Calculated properties

formula, symmetry, system, method, remark, result
Li₃UF₆, "Cmcm, no. 63", -, r2SCAN+U, the magnetic order is undecided, largest local moment 2.56 Bohr magnetons; saturation magnetisation μ_0M_s 0.33 T; energy change from FM to the most stable non-FM ordering 0.0 meV per magnetic atom
MgS, F-43m, -, DD-r2SCANH, -, calculated electronic band gap 5.74 eV
CdGe₈Se₂, "P3̄m1, no. 164", -, r2SCAN+rVV10, -, E_form -0.15 eV atom⁻¹
CaV₂O₆, "C2/m, no. 12", -, r2SCAN+U, -, ρ_calc 3.10 g/cc; energy relative to competing phases -11 meV/atom
CaCo₂Zn₂, "I4/mmm, no. 139", -, r2SCAN meta-GGA, -, atomic volume 16.6 Å^3/atom
Hf₃CN, "Fddd, no. 70", gap: HSE06, "Meep, on r2SCAN", -, best focus (BF) difference between two pitches on the photomask 7.2 nm; photomask dense-line image contrast 99.5 %
Ir₂Si, "Fm3̄m, no. 225", -, DFT-LDA, -, net magnetic moment μ 0.00 μ_B/atom
B2PS, P-3m1, -, HSE06 hybrid DFT, -, calculated electronic band gap 1.66 eV